Simulation summary

SrCuP in P63/mmc
functional: GGA-PBEsol
enthalpy of formation: -0.86 eV atom⁻¹

CsMn2F6 in Fd-3m
functional: GGA-PBE
enthalpy of formation: -2.57 eV atom⁻¹

PrFe2SiC in Cmcm
functional: GGA-PBE
enthalpy of formation: -0.39 eV atom⁻¹

Ca2PI in R-3m
functional: HSE
enthalpy of formation: -1.55 eV atom⁻¹

Pd3Pb2Te2 in R-3m
functional: r²SCAN
enthalpy of formation: -0.38 eV atom⁻¹

TaMo2N3 in P-6m2
functional: GGA-PBE
enthalpy of formation: -0.62 eV atom⁻¹

CsInSn2Br6 in Pmc21
functional: r2SCAN+rVV10
enthalpy of formation: -1.05 eV atom⁻¹

MoO3 in R3c
functional: r²SCAN
enthalpy of formation: -2.06 eV atom⁻¹
lab value: MoO3 (orthorhombic MoO3 type, Pnma): formation enthalpy -180.3 kcal/mol (298 K)

Ra2BiScO6 in Fm-3m
functional: r²SCAN
enthalpy of formation: -2.60 eV atom⁻¹

NiCo2TeO6 in R3
functional: r2SCAN+U
enthalpy of formation: -1.29 eV atom⁻¹

TaRhSn in P-62m
functional: r2SCAN+rVV10
enthalpy of formation: -0.26 eV atom⁻¹

Ta3W5Ni2 in P4mm
functional: GGA-PBE
enthalpy of formation: -0.15 eV atom⁻¹

Li2MgMnN2 in P4/nmm
functional: r²SCAN
enthalpy of formation: -0.60 eV atom⁻¹

B20 CoSi in P213
functional: GGA-PBE
enthalpy of formation: -0.60 eV atom⁻¹
lab value: formation enthalpy -100 kJ/mol (298 K)

Ca2Ge2ICl5 in P3m1
functional: r²SCAN
enthalpy of formation: -1.79 eV atom⁻¹

K2AgF5 in P4/mmm
functional: r²SCAN
enthalpy of formation: -2.13 eV atom⁻¹